1. LiSrP (Pnma, orthorhombic): r²SCAN+rVV10 theoretical electronic band gap 1.56 eV